Relaxed structures from a DFT study of these cases:
- a 2-atom Fe cluster on bare GaAs(110)
- a single Fe adatom on bare GaAs(110)
- a 3-atom Fe cluster on bare GaAs(110)
- a 4-atom Fe cluster on bare GaAs(110)
- a 5-atom Fe cluster on bare GaAs(110)
- a 6-atom Fe cluster on bare GaAs(110)

They can include metastable forms and reference structures, such as a clean host or a free molecule. Learned potentials proposed many of the starting structures, and made any amorphous part.

A slab (As30Fe3Ga30, net moment 8 μB), relaxed in r2SCAN+rVV10 with the first 24 atoms held:
63
Lattice="11.9803 0 0 0 11.2952 0 0 0 27" pbc="T T F"
As 1.997 1.584 2
As 5.99 1.584 2
As 9.984 1.584 2
As 1.997 7.231 2
As 5.99 7.231 2
As 9.984 7.231 2
Ga 0 0.396 2.671
Ga 3.993 0.396 2.671
Ga 7.987 0.396 2.671
Ga 0 6.044 2.671
Ga 3.993 6.044 2.671
Ga 7.987 6.044 2.671
Ga 1.997 2.787 4.159
Ga 5.99 2.787 4.159
Ga 9.984 2.787 4.159
As 0 4.21 4.238
As 3.993 4.21 4.238
As 7.987 4.21 4.238
Ga 1.997 8.434 4.159
Ga 5.99 8.434 4.159
Ga 9.984 8.434 4.159
As 0 9.858 4.238
As 3.993 9.858 4.238
As 7.987 9.858 4.238
Ga 0.039 5.78 6.075
Ga 7.933 0.008 6.229
As 2.002 1.405 6.216
As 5.952 1.448 6.243
As 9.989 1.362 6.193
Ga 3.997 5.661 6.245
Ga 3.987 11.258 6.246
Ga 7.992 5.611 6.264
As 6.007 7.096 6.265
As 9.956 7.094 6.27
As 2.028 7.152 6.26
Ga 0.017 11.252 6.258
Ga 10.135 2.708 8.189
Ga 2.004 2.767 8.249
As 8.025 4.147 8.248
As 11.911 4.619 8.173
Ga 5.959 2.818 8.319
As 3.968 4.247 8.253
As 3.89 9.859 8.266
As 11.909 9.885 8.304
As 7.864 9.996 8.295
Ga 5.92 8.466 8.356
Ga 9.821 8.608 8.439
Ga 1.9 8.365 8.457
Fe 10.273 6.347 8.819
Ga 3.941 0.493 9.726
Ga 7.901 0.626 9.781
Fe 0.183 2.972 9.794
Ga 8.012 6.092 9.798
Ga 11.889 0.441 9.853
Ga 4.011 6.077 9.868
Fe 10.012 4.279 10.125
As 5.878 1.702 10.522
As 6.023 7.255 10.494
Ga 0.361 5.33 10.642
As 2.018 7.192 10.619
As 1.938 1.526 10.669
As 9.914 1.701 10.68
As 10.091 6.533 11.157

A slab (As30Fe3Ga30, net moment 10 μB), relaxed in r2SCAN+rVV10 with the first 24 atoms held:
63
Lattice="11.9803 0 0 0 11.2952 0 0 0 27" pbc="T T F"
As 1.997 1.584 2
As 5.99 1.584 2
As 9.984 1.584 2
As 1.997 7.231 2
As 5.99 7.231 2
As 9.984 7.231 2
Ga 0 0.396 2.671
Ga 3.993 0.396 2.671
Ga 7.987 0.396 2.671
Ga 0 6.044 2.671
Ga 3.993 6.044 2.671
Ga 7.987 6.044 2.671
Ga 1.997 2.787 4.159
Ga 5.99 2.787 4.159
Ga 9.984 2.787 4.159
As 0 4.21 4.238
As 3.993 4.21 4.238
As 7.987 4.21 4.238
Ga 1.997 8.434 4.159
Ga 5.99 8.434 4.159
Ga 9.984 8.434 4.159
As 0 9.858 4.238
As 3.993 9.858 4.238
As 7.987 9.858 4.238
As 1.988 1.351 6.176
As 6.025 1.415 6.223
Ga 3.98 5.708 6.183
Ga 11.964 5.654 6.223
As 1.973 7.099 6.233
Ga 4.03 11.284 6.228
Ga 11.94 11.264 6.241
As 9.988 1.458 6.257
Ga 7.986 5.637 6.255
As 6 7.092 6.259
As 9.967 7.088 6.25
Ga 8.021 11.269 6.257
As 3.977 4.218 8.104
Ga 1.929 2.741 8.163
Ga 5.987 2.821 8.243
As 3.987 9.825 8.198
As 11.976 9.808 8.225
Ga 10.028 2.851 8.321
As 0.025 4.336 8.251
As 7.991 4.26 8.303
As 8 9.853 8.28
Ga 10.008 8.342 8.403
Ga 2.006 8.366 8.365
Ga 5.991 8.41 8.369
Fe 2.124 5.038 9.596
Ga 4.032 0.315 9.781
Ga 11.809 0.301 9.812
Ga 7.968 0.452 9.798
Ga 8.037 6.085 9.944
As 1.939 1.422 10.383
As 5.895 1.658 10.472
As 9.95 1.656 10.512
Fe 3.789 3.522 10.52
As 2.047 7.285 10.514
As 10.066 7.186 10.591
As 6.124 7.396 10.594
Ga 11.916 5.558 10.673
Ga 4.218 5.9 10.69
Fe 1.559 3.681 11.335

A slab (As30Fe3Ga30, net moment 8 μB), relaxed in r2SCAN+rVV10 with the first 24 atoms held:
63
Lattice="11.9803 0 0 0 11.2952 0 0 0 27" pbc="T T F"
As 1.997 1.584 2
As 5.99 1.584 2
As 9.984 1.584 2
As 1.997 7.231 2
As 5.99 7.231 2
As 9.984 7.231 2
Ga 0 0.396 2.671
Ga 3.993 0.396 2.671
Ga 7.987 0.396 2.671
Ga 0 6.044 2.671
Ga 3.993 6.044 2.671
Ga 7.987 6.044 2.671
Ga 1.997 2.787 4.159
Ga 5.99 2.787 4.159
Ga 9.984 2.787 4.159
As 0 4.21 4.238
As 3.993 4.21 4.238
As 7.987 4.21 4.238
Ga 1.997 8.434 4.159
Ga 5.99 8.434 4.159
Ga 9.984 8.434 4.159
As 0 9.858 4.238
As 3.993 9.858 4.238
As 7.987 9.858 4.238
Ga 3.97 0.095 6.13
Ga 7.988 0.018 6.219
As 1.963 1.478 6.239
As 6.001 1.458 6.226
Ga 0.001 5.606 6.25
Ga 8.034 5.616 6.244
As 1.987 7.041 6.226
As 6.018 7.015 6.203
As 10.004 7.085 6.249
Ga 0 11.291 6.248
As 9.985 1.453 6.261
Ga 3.986 5.61 6.257
As 3.997 4.176 8.245
As 7.981 9.873 8.215
As 3.703 10.268 8.235
Ga 6 2.753 8.338
Ga 9.994 2.824 8.349
As 0.047 4.203 8.272
As 7.975 4.241 8.275
Ga 1.949 8.337 8.307
Ga 5.968 8.253 8.295
Ga 10 8.447 8.327
As 0.013 9.87 8.258
Ga 2.03 2.701 8.414
Fe 5.853 10.642 9.313
Fe 4.053 8.446 9.611
Ga 0.034 6.138 9.731
Ga 3.916 6.015 9.782
Ga 8.018 6.163 9.771
Ga 0.059 0.398 9.867
Ga 8.11 0.404 9.913
As 5.997 1.504 10.451
As 10.057 1.615 10.521
As 10.016 7.296 10.5
As 1.988 1.601 10.639
As 1.987 7.244 10.664
Ga 3.725 11.14 10.678
As 5.934 7.037 10.766
Fe 5.368 9.4 11.252

A slab (As30Fe3Ga30, net moment 10 μB), relaxed in r2SCAN+rVV10 with the first 24 atoms held:
63
Lattice="11.9803 0 0 0 11.2952 0 0 0 27" pbc="T T F"
As 1.997 1.584 2
As 5.99 1.584 2
As 9.984 1.584 2
As 1.997 7.231 2
As 5.99 7.231 2
As 9.984 7.231 2
Ga 0 0.396 2.671
Ga 3.993 0.396 2.671
Ga 7.987 0.396 2.671
Ga 0 6.044 2.671
Ga 3.993 6.044 2.671
Ga 7.987 6.044 2.671
Ga 1.997 2.787 4.159
Ga 5.99 2.787 4.159
Ga 9.984 2.787 4.159
As 0 4.21 4.238
As 3.993 4.21 4.238
As 7.987 4.21 4.238
Ga 1.997 8.434 4.159
Ga 5.99 8.434 4.159
Ga 9.984 8.434 4.159
As 0 9.858 4.238
As 3.993 9.858 4.238
As 7.987 9.858 4.238
As 1.98 1.399 6.213
As 5.992 1.379 6.223
As 10.004 1.4 6.214
Ga 0.002 5.644 6.248
Ga 3.984 5.718 6.178
Ga 8.002 5.719 6.176
As 5.993 7.101 6.235
As 1.978 7.115 6.258
As 10.007 7.116 6.259
Ga 0.002 11.239 6.264
Ga 3.97 11.264 6.253
Ga 8.016 11.264 6.254
Ga 5.991 2.954 8.067
As 3.923 4.285 8.142
As 8.057 4.287 8.141
Ga 1.993 2.793 8.227
Ga 9.987 2.794 8.229
As 0.001 4.222 8.251
Ga 5.991 8.38 8.347
As 0 9.85 8.307
As 4.005 9.839 8.25
As 7.976 9.841 8.254
Ga 2.01 8.384 8.412
Ga 9.971 8.383 8.416
Ga -0.001 0.468 9.81
Ga 3.993 0.324 9.879
Ga 7.986 0.327 9.882
Ga 11.979 6.028 9.89
Ga 3.964 5.687 10.224
Ga 8.013 5.684 10.223
Fe 4.835 3.204 10.376
Fe 7.141 3.201 10.376
As 2.055 1.669 10.453
As 9.926 1.67 10.456
As 2.027 7.15 10.539
As 9.949 7.144 10.542
As 5.989 7.22 10.463
As 5.989 1.089 11.093
Fe 5.989 4.915 11.477

A slab (As30Fe3Ga30, net moment 10 μB), relaxed in r2SCAN+rVV10 with the first 24 atoms held:
63
Lattice="11.9803 0 0 0 11.2952 0 0 0 27" pbc="T T F"
As 1.997 1.584 2
As 5.99 1.584 2
As 9.984 1.584 2
As 1.997 7.231 2
As 5.99 7.231 2
As 9.984 7.231 2
Ga 0 0.396 2.671
Ga 3.993 0.396 2.671
Ga 7.987 0.396 2.671
Ga 0 6.044 2.671
Ga 3.993 6.044 2.671
Ga 7.987 6.044 2.671
Ga 1.997 2.787 4.159
Ga 5.99 2.787 4.159
Ga 9.984 2.787 4.159
As 0 4.21 4.238
As 3.993 4.21 4.238
As 7.987 4.21 4.238
Ga 1.997 8.434 4.159
Ga 5.99 8.434 4.159
Ga 9.984 8.434 4.159
As 0 9.858 4.238
As 3.993 9.858 4.238
As 7.987 9.858 4.238
Ga 3.979 5.786 6.138
As 6.024 1.331 6.156
As 1.987 1.365 6.199
As 9.976 1.386 6.216
Ga -0.001 5.66 6.245
Ga 8.026 5.695 6.202
As 6.018 7.104 6.244
Ga 11.971 11.252 6.25
As 10.011 7.129 6.261
As 1.973 7.158 6.268
Ga 4.005 11.244 6.268
Ga 8.018 11.18 6.314
As 3.907 4.2 7.977
Ga 1.902 2.826 8.145
Ga 5.977 2.801 8.064
As 11.887 4.23 8.241
As 7.957 4.271 8.194
Ga 9.907 2.713 8.279
As 0.016 9.893 8.304
As 4.115 9.854 8.321
Ga 6.142 8.333 8.385
Ga 2.05 8.481 8.398
Ga 9.925 8.458 8.375
As 7.987 9.938 8.415
Ga 0.027 0.503 9.804
Ga 4.035 0.472 9.82
Ga 0.042 6.053 9.848
Ga 3.956 5.759 10.072
Fe 4.062 3.276 10.232
As 6.05 1.838 10.411
Ga 8.25 5.706 10.417
As 9.962 1.51 10.461
As 2.048 1.735 10.459
Fe 6.132 4.427 10.508
As 6.053 7.029 10.514
As 2.061 7.197 10.501
As 10.071 7.277 10.531
Fe 8.2 3.226 10.665
Ga 8.045 10.956 10.877

A slab (As30Fe3Ga30, net moment 10 μB), relaxed in r2SCAN+rVV10 with the first 24 atoms held:
63
Lattice="11.9803 0 0 0 11.2952 0 0 0 27" pbc="T T F"
As 1.997 1.584 2
As 5.99 1.584 2
As 9.984 1.584 2
As 1.997 7.231 2
As 5.99 7.231 2
As 9.984 7.231 2
Ga 0 0.396 2.671
Ga 3.993 0.396 2.671
Ga 7.987 0.396 2.671
Ga 0 6.044 2.671
Ga 3.993 6.044 2.671
Ga 7.987 6.044 2.671
Ga 1.997 2.787 4.159
Ga 5.99 2.787 4.159
Ga 9.984 2.787 4.159
As 0 4.21 4.238
As 3.993 4.21 4.238
As 7.987 4.21 4.238
Ga 1.997 8.434 4.159
Ga 5.99 8.434 4.159
Ga 9.984 8.434 4.159
As 0 9.858 4.238
As 3.993 9.858 4.238
As 7.987 9.858 4.238
As 6.01 1.341 6.184
As 1.987 1.364 6.199
As 9.976 1.358 6.201
Ga 8.003 5.737 6.162
Ga 11.976 5.676 6.232
Ga 3.962 5.772 6.152
As 5.99 7.118 6.253
As 10.001 7.138 6.263
As 1.966 7.165 6.27
Ga 4.001 11.243 6.263
Ga 7.996 11.172 6.33
Ga 11.967 11.242 6.252
As 3.957 4.249 8.038
Ga 1.96 2.84 8.136
Ga 5.981 2.817 8.106
As 8.033 4.224 8.069
Ga 9.989 2.747 8.206
As 11.949 4.245 8.213
As 4.085 9.841 8.313
As 11.955 9.886 8.312
Ga 6.127 8.339 8.407
Ga 9.891 8.446 8.397
Ga 2.017 8.472 8.415
As 7.97 9.955 8.454
Ga 3.945 0.465 9.779
Ga 11.891 0.514 9.8
Ga 0.002 6.044 9.853
Ga 3.919 5.76 10.166
Fe 7.967 3.187 10.318
Fe 3.991 3.295 10.334
Ga 8.149 5.633 10.3
As 1.977 1.715 10.432
As 9.944 1.717 10.486
As 5.932 1.818 10.485
As 6.035 7.011 10.541
As 2.01 7.206 10.52
As 9.986 7.199 10.521
Fe 5.995 4.42 10.948
Ga 8.053 11.054 10.93

A slab (As30Fe3Ga30, net moment 10 μB), relaxed in r2SCAN+rVV10 with the first 24 atoms held:
63
Lattice="11.9803 0 0 0 11.2952 0 0 0 27" pbc="T T F"
As 1.997 1.584 2
As 5.99 1.584 2
As 9.984 1.584 2
As 1.997 7.231 2
As 5.99 7.231 2
As 9.984 7.231 2
Ga 0 0.396 2.671
Ga 3.993 0.396 2.671
Ga 7.987 0.396 2.671
Ga 0 6.044 2.671
Ga 3.993 6.044 2.671
Ga 7.987 6.044 2.671
Ga 1.997 2.787 4.159
Ga 5.99 2.787 4.159
Ga 9.984 2.787 4.159
As 0 4.21 4.238
As 3.993 4.21 4.238
As 7.987 4.21 4.238
Ga 1.997 8.434 4.159
Ga 5.99 8.434 4.159
Ga 9.984 8.434 4.159
As 0 9.858 4.238
As 3.993 9.858 4.238
As 7.987 9.858 4.238
As 5.968 1.344 6.144
As 1.994 1.427 6.23
As 9.985 1.397 6.218
Ga 0.024 5.653 6.24
Ga 3.984 5.673 6.225
Ga 8.002 5.683 6.239
As 5.984 7.087 6.242
As 10.006 7.093 6.246
Ga 0.013 11.272 6.247
Ga 7.989 11.258 6.237
As 1.999 7.115 6.257
Ga 3.949 11.244 6.255
Ga 6.052 2.787 8.055
Ga 10.038 2.82 8.214
As 4.02 4.196 8.196
As 8.012 4.248 8.221
As 0.018 4.282 8.234
As 7.951 9.828 8.232
Ga 1.968 2.83 8.26
Ga 5.964 8.386 8.344
Ga 9.966 8.412 8.341
As 3.988 9.879 8.303
As 11.973 9.861 8.268
Ga 1.989 8.39 8.403
Ga 0.069 0.434 9.798
Ga 7.97 0.381 9.768
Ga 3.953 0.513 9.783
Ga 3.978 5.962 9.882
Fe 6.304 4.274 10.237
Ga 0.082 5.63 10.31
As 9.954 1.558 10.435
As 6.028 1.731 10.361
As 1.985 1.712 10.489
As 2.003 7.146 10.523
As 5.914 7.245 10.542
Fe 8.738 3.719 10.643
Ga 8.023 6.032 10.555
As 10.078 7.444 10.555
Fe 10.113 5.258 11.652

A slab (As30Fe3Ga30, net moment 10 μB), relaxed in r2SCAN+rVV10 with the first 24 atoms held:
63
Lattice="11.9803 0 0 0 11.2952 0 0 0 27" pbc="T T F"
As 1.997 1.584 2
As 5.99 1.584 2
As 9.984 1.584 2
As 1.997 7.231 2
As 5.99 7.231 2
As 9.984 7.231 2
Ga 0 0.396 2.671
Ga 3.993 0.396 2.671
Ga 7.987 0.396 2.671
Ga 0 6.044 2.671
Ga 3.993 6.044 2.671
Ga 7.987 6.044 2.671
Ga 1.997 2.787 4.159
Ga 5.99 2.787 4.159
Ga 9.984 2.787 4.159
As 0 4.21 4.238
As 3.993 4.21 4.238
As 7.987 4.21 4.238
Ga 1.997 8.434 4.159
Ga 5.99 8.434 4.159
Ga 9.984 8.434 4.159
As 0 9.858 4.238
As 3.993 9.858 4.238
As 7.987 9.858 4.238
As 2.001 1.371 6.181
As 5.983 1.369 6.179
As 9.982 1.434 6.239
Ga 3.994 5.685 6.223
Ga 7.999 5.666 6.219
Ga 11.968 5.666 6.219
As 1.985 7.091 6.243
As 6.002 7.091 6.243
As 9.983 7.102 6.228
Ga 8.004 11.272 6.247
Ga 11.961 11.273 6.246
Ga 3.992 11.218 6.305
Ga 2.01 2.789 8.14
Ga 5.978 2.787 8.138
As 0.013 4.233 8.206
As 7.974 4.231 8.204
As 3.993 4.259 8.236
As 0.022 9.843 8.245
As 7.964 9.843 8.247
Ga 9.985 2.828 8.281
Ga 2.064 8.404 8.341
Ga 5.922 8.404 8.342
Ga 9.982 8.444 8.306
As 3.993 9.897 8.364
Ga 8.117 0.376 9.809
Ga 11.851 0.374 9.806
Ga 0.009 6.043 9.824
Ga 7.974 6.04 9.823
As 1.964 1.475 10.264
As 6.022 1.477 10.26
Ga 3.989 5.913 10.417
As 9.985 1.683 10.502
As 9.981 7.223 10.457
As 1.956 7.273 10.531
As 6.027 7.269 10.531
Fe 2.806 3.711 10.609
Fe 5.172 3.715 10.6
Ga 3.994 10.811 10.744
Fe 3.995 1.936 11.493

A slab (As30Fe3Ga30, net moment 8 μB), relaxed in r2SCAN+rVV10 with the first 24 atoms held:
63
Lattice="11.9803 0 0 0 11.2952 0 0 0 27" pbc="T T F"
As 1.997 1.584 2
As 5.99 1.584 2
As 9.984 1.584 2
As 1.997 7.231 2
As 5.99 7.231 2
As 9.984 7.231 2
Ga 0 0.396 2.671
Ga 3.993 0.396 2.671
Ga 7.987 0.396 2.671
Ga 0 6.044 2.671
Ga 3.993 6.044 2.671
Ga 7.987 6.044 2.671
Ga 1.997 2.787 4.159
Ga 5.99 2.787 4.159
Ga 9.984 2.787 4.159
As 0 4.21 4.238
As 3.993 4.21 4.238
As 7.987 4.21 4.238
Ga 1.997 8.434 4.159
Ga 5.99 8.434 4.159
Ga 9.984 8.434 4.159
As 0 9.858 4.238
As 3.993 9.858 4.238
As 7.987 9.858 4.238
Ga 4.006 0.013 6.235
Ga 7.989 0.026 6.221
Ga 0.024 0.069 6.185
As 9.986 1.443 6.226
As 5.995 1.462 6.247
Ga 4 5.635 6.24
As 1.989 7.043 6.217
As 9.97 6.993 6.156
As 5.996 7.075 6.241
As 2.019 1.474 6.259
Ga 0.003 5.586 6.275
Ga 7.96 5.587 6.26
As 11.933 9.791 8.061
As 4 9.856 8.214
As 8.021 9.859 8.188
Ga 9.973 2.74 8.322
Ga 6.002 2.823 8.334
As 3.979 4.222 8.258
As 8.009 4.236 8.307
As 11.941 4.227 8.331
Ga 9.933 8.155 8.273
Ga 2.011 8.411 8.257
Ga 6.011 8.438 8.317
Ga 1.962 2.797 8.376
Ga 3.998 0.373 9.798
Ga 7.916 0.381 9.803
Ga 4.142 6.103 9.767
Ga 8.211 6.158 9.834
Ga 0.123 0.158 9.97
Ga 11.72 6.063 9.967
Fe 10.129 10.048 10.055
As 2.02 7.158 10.41
As 2.008 1.538 10.509
As 9.989 1.452 10.463
As 5.966 1.588 10.487
As 6.09 7.29 10.486
Fe 0.111 8.702 10.528
Fe 10.018 7.56 10.575
As 10.47 9.133 12.211

A slab (As30Fe3Ga30), relaxed in PBEsol with the first 24 atoms held:
63
Lattice="11.9803 0 0 0 11.2952 0 0 0 27" pbc="T T F"
As 1.997 1.584 2
As 5.99 1.584 2
As 9.984 1.584 2
As 1.997 7.231 2
As 5.99 7.231 2
As 9.984 7.231 2
Ga 0 0.396 2.671
Ga 3.993 0.396 2.671
Ga 7.987 0.396 2.671
Ga 0 6.044 2.671
Ga 3.993 6.044 2.671
Ga 7.987 6.044 2.671
Ga 1.997 2.787 4.159
Ga 5.99 2.787 4.159
Ga 9.984 2.787 4.159
As 0 4.21 4.238
As 3.993 4.21 4.238
As 7.987 4.21 4.238
Ga 1.997 8.434 4.159
Ga 5.99 8.434 4.159
Ga 9.984 8.434 4.159
As 0 9.858 4.238
As 3.993 9.858 4.238
As 7.987 9.858 4.238
As 6.009 1.261 6.084
Ga 3.92 5.787 6.148
As 9.989 1.413 6.249
Ga 8.001 5.669 6.229
As 5.994 7.066 6.172
Ga 0.038 11.284 6.243
As 2.01 1.449 6.251
Ga 11.931 5.635 6.268
As 1.912 7.141 6.274
As 9.983 7.147 6.295
Ga 3.951 11.214 6.288
Ga 8.04 11.197 6.274
As 4.363 3.999 7.785
Ga 6.151 2.286 8.242
Ga 6.015 8.339 8.245
Ga 1.98 2.789 8.349
As 11.893 4.194 8.289
As 4.056 9.822 8.316
As 7.96 9.856 8.332
As 0.101 10.008 8.33
Ga 9.854 2.699 8.364
Ga 2.041 8.43 8.408
Ga 10.091 8.596 8.371
As 8.023 4.694 8.516
Ga 11.922 0.9 9.55
Fe 5.94 4.437 9.483
Ga 4.673 0.466 9.721
Ga 7.314 0.423 9.849
Fe 7.89 2.74 9.84
Fe 3.963 2.8 9.8
Ga 0.082 6.073 9.825
Ga 3.73 5.294 9.945
Ga 8.469 6.583 9.971
As 6.037 6.692 10.105
As 2.177 7.05 10.486
As 2.254 1.502 10.57
As 9.68 1.564 10.676
As 10.447 7.648 10.679
As 5.918 2.933 11.103

A slab (As30Fe3Ga30, net moment 10 μB), relaxed in rev-vdW-DF2 with the first 24 atoms held:
63
Lattice="11.9803 0 0 0 11.2952 0 0 0 27" pbc="T T F"
As 1.997 1.584 2
As 5.99 1.584 2
As 9.984 1.584 2
As 1.997 7.231 2
As 5.99 7.231 2
As 9.984 7.231 2
Ga 0 0.396 2.671
Ga 3.993 0.396 2.671
Ga 7.987 0.396 2.671
Ga 0 6.044 2.671
Ga 3.993 6.044 2.671
Ga 7.987 6.044 2.671
Ga 1.997 2.787 4.159
Ga 5.99 2.787 4.159
Ga 9.984 2.787 4.159
As 0 4.21 4.238
As 3.993 4.21 4.238
As 7.987 4.21 4.238
Ga 1.997 8.434 4.159
Ga 5.99 8.434 4.159
Ga 9.984 8.434 4.159
As 0 9.858 4.238
As 3.993 9.858 4.238
As 7.987 9.858 4.238
As 6.016 1.33 6.216
Ga 3.965 5.784 6.172
Ga 7.992 5.762 6.163
As 1.995 1.381 6.261
As 9.97 1.369 6.253
Ga 11.978 5.666 6.275
As 1.96 7.185 6.32
As 5.985 7.158 6.316
As 10.005 7.155 6.31
Ga 4.001 11.218 6.318
Ga 11.972 11.236 6.298
Ga 7.998 11.141 6.384
As 3.993 4.26 8.096
As 8.026 4.268 8.119
Ga 5.989 2.765 8.194
Ga 9.999 2.736 8.309
Ga 1.969 2.835 8.258
As 11.951 4.268 8.305
As 4.111 9.836 8.409
As 11.951 9.873 8.382
Ga 9.873 8.429 8.496
Ga 2.033 8.458 8.523
Ga 6.156 8.283 8.577
As 7.964 9.979 8.57
Ga 3.952 0.506 9.87
Ga 11.875 0.503 9.92
Ga 11.978 6.056 10.006
Fe 7.99 3.128 10.216
Fe 3.992 3.163 10.313
Ga 3.865 5.654 10.328
Ga 8.205 5.565 10.487
As 1.949 1.762 10.621
As 6.006 1.832 10.668
As 9.95 1.797 10.677
As 6.019 6.958 10.739
As 2.026 7.221 10.683
As 9.974 7.238 10.693
Fe 5.995 4.378 10.8
Ga 8.075 11.058 11.109

A slab (As30Fe3Ga30, net moment 10 μB), relaxed in PBEsol with the first 24 atoms held:
63
Lattice="11.9803 0 0 0 11.2952 0 0 0 27" pbc="T T F"
As 1.997 1.584 2
As 5.99 1.584 2
As 9.984 1.584 2
As 1.997 7.231 2
As 5.99 7.231 2
As 9.984 7.231 2
Ga 0 0.396 2.671
Ga 3.993 0.396 2.671
Ga 7.987 0.396 2.671
Ga 0 6.044 2.671
Ga 3.993 6.044 2.671
Ga 7.987 6.044 2.671
Ga 1.997 2.787 4.159
Ga 5.99 2.787 4.159
Ga 9.984 2.787 4.159
As 0 4.21 4.238
As 3.993 4.21 4.238
As 7.987 4.21 4.238
Ga 1.997 8.434 4.159
Ga 5.99 8.434 4.159
Ga 9.984 8.434 4.159
As 0 9.858 4.238
As 3.993 9.858 4.238
As 7.987 9.858 4.238
Ga 3.977 5.757 6.137
As 1.994 1.369 6.217
As 6.028 1.418 6.234
Ga 11.958 5.667 6.207
As 1.961 7.119 6.244
Ga 4.033 11.285 6.239
As 9.988 1.447 6.258
Ga 7.988 5.633 6.255
As 6.013 7.105 6.263
As 9.96 7.101 6.258
Ga 8.017 11.256 6.273
Ga 11.952 11.261 6.252
As 3.98 4.226 8.026
As 11.978 4.349 8.238
As 0.003 9.788 8.236
As 3.997 9.811 8.206
Ga 1.879 2.688 8.271
Ga 5.986 2.826 8.26
Ga 10.018 2.833 8.322
As 7.995 4.26 8.303
As 7.996 9.851 8.315
Ga 2.018 8.341 8.412
Ga 10.002 8.332 8.43
Ga 5.996 8.384 8.402
Fe 2.114 4.987 9.445
Ga 4.066 0.32 9.78
Ga 11.787 0.306 9.797
Ga 7.948 0.505 9.796
Ga 8.052 6.089 9.937
Fe 3.663 3.329 10.273
As 1.943 1.297 10.534
As 5.864 1.728 10.523
As 9.96 1.691 10.534
As 2.098 7.147 10.508
Ga 11.936 5.516 10.634
Ga 4.262 5.663 10.551
As 10.094 7.168 10.614
As 6.074 7.3 10.604
Fe 1.496 3.579 11.12

A slab (As30Fe3Ga30, net moment 10 μB), relaxed in rev-vdW-DF2 with the first 24 atoms held:
63
Lattice="11.9803 0 0 0 11.2952 0 0 0 27" pbc="T T F"
As 1.997 1.584 2
As 5.99 1.584 2
As 9.984 1.584 2
As 1.997 7.231 2
As 5.99 7.231 2
As 9.984 7.231 2
Ga 0 0.396 2.671
Ga 3.993 0.396 2.671
Ga 7.987 0.396 2.671
Ga 0 6.044 2.671
Ga 3.993 6.044 2.671
Ga 7.987 6.044 2.671
Ga 1.997 2.787 4.159
Ga 5.99 2.787 4.159
Ga 9.984 2.787 4.159
As 0 4.21 4.238
As 3.993 4.21 4.238
As 7.987 4.21 4.238
Ga 1.997 8.434 4.159
Ga 5.99 8.434 4.159
Ga 9.984 8.434 4.159
As 0 9.858 4.238
As 3.993 9.858 4.238
As 7.987 9.858 4.238
As 1.989 1.358 6.215
Ga 3.977 5.701 6.223
As 6.024 1.434 6.271
As 9.986 1.478 6.306
Ga 7.987 5.623 6.299
Ga 11.968 5.634 6.272
As 1.969 7.113 6.278
As 6.004 7.102 6.303
As 9.969 7.095 6.295
Ga 4.035 11.276 6.268
Ga 8.021 11.264 6.303
Ga 11.933 11.257 6.284
As 3.951 4.247 8.214
Ga 1.919 2.72 8.255
Ga 5.969 2.811 8.348
As 3.983 9.823 8.269
As 11.978 9.81 8.303
Ga 10.031 2.842 8.426
As 7.985 4.272 8.39
As 0.036 4.359 8.362
As 8.002 9.864 8.364
Ga 2.005 8.334 8.468
Ga 10.006 8.324 8.495
Ga 5.992 8.396 8.459
Fe 2.115 5.05 9.727
Ga 4.05 0.299 9.919
Ga 7.958 0.459 9.949
Ga 11.782 0.29 9.95
Ga 8.036 6.088 10.085
As 1.935 1.42 10.525
As 5.877 1.711 10.643
Fe 3.752 3.507 10.612
As 9.946 1.697 10.68
As 10.077 7.224 10.748
As 2.046 7.29 10.668
As 6.119 7.44 10.744
Ga 11.904 5.536 10.831
Ga 4.234 5.877 10.815
Fe 1.575 3.669 11.449

A slab (As30Fe4Ga30, net moment 10 μB), relaxed in r2SCAN+rVV10 with the first 24 atoms held:
64
Lattice="11.9803 0 0 0 11.2952 0 0 0 27" pbc="T T F"
As 1.997 1.584 2
As 5.99 1.584 2
As 9.984 1.584 2
As 1.997 7.231 2
As 5.99 7.231 2
As 9.984 7.231 2
Ga 0 0.396 2.671
Ga 3.993 0.396 2.671
Ga 7.987 0.396 2.671
Ga 0 6.044 2.671
Ga 3.993 6.044 2.671
Ga 7.987 6.044 2.671
Ga 1.997 2.787 4.159
Ga 5.99 2.787 4.159
Ga 9.984 2.787 4.159
As 0 4.21 4.238
As 3.993 4.21 4.238
As 7.987 4.21 4.238
Ga 1.997 8.434 4.159
Ga 5.99 8.434 4.159
Ga 9.984 8.434 4.159
As 0 9.858 4.238
As 3.993 9.858 4.238
As 7.987 9.858 4.238
As 9.98 1.294 6.121
Ga 11.973 5.737 6.139
As 5.96 1.42 6.243
Ga 4.005 5.699 6.217
Ga 7.99 5.668 6.229
Ga 0.053 11.26 6.248
Ga 7.932 11.259 6.238
As 2.011 1.428 6.259
As 1.997 7.13 6.263
As 6.009 7.132 6.27
As 9.963 7.135 6.291
Ga 3.977 11.235 6.27
Ga 9.913 2.657 8.069
As 11.751 4.305 8.092
As 8.013 4.211 8.179
As 4.104 4.277 8.219
Ga 6.048 2.762 8.328
As 3.982 9.883 8.331
As 0.036 9.984 8.332
As 7.963 9.954 8.327
Ga 1.982 8.431 8.402
Ga 6.002 8.444 8.405
Ga 2.312 2.399 8.529
Ga 9.99 8.635 8.52
Fe 10.415 6.3 8.751
Fe 1.893 4.879 9.168
Ga 3.903 0.627 9.698
Ga 7.876 0.572 9.826
Ga 0.006 0.52 9.928
Ga 4.231 6.051 9.918
Fe 10.081 4.33 10.077
Ga 8.136 5.839 10.105
Fe 0.605 3.166 10.156
As 9.94 1.791 10.439
As 2.07 7.05 10.455
As 5.912 1.723 10.552
As 6.193 7.234 10.564
As 10.143 7.142 10.912
Ga 0.066 5.47 11.004
As 1.918 1.375 11.091
